[GGA-PBE] CsCl-type AuZn (remark: doubtful): mean Fermi velocity = 16.09 10⁵ m/s
[GGA-PBEsol] Ba2Zr2Se3Te3 [Amm2, orthorhombic]: formation energy = -1.40 eV per atom